Computed values

formula, space group, system, functional, remark, mean carrier speed at the Fermi energy [10⁵ m/s]
ordered Ta₀.₅Nb₀.₅P, Pmm2, +1.8% shear strain between [001] and [010], DFT-PBEsol, doubtful, 3.421
SiPb, P63/mmc, -, DFT-PBE, doubtful, 8.656
ordered Sn₀.₅Ge₀.₅, R-3m, -, RPBE, doubtful, 6.902
SnBiBr, P3m1, -, DFT (LDA), -, 3.580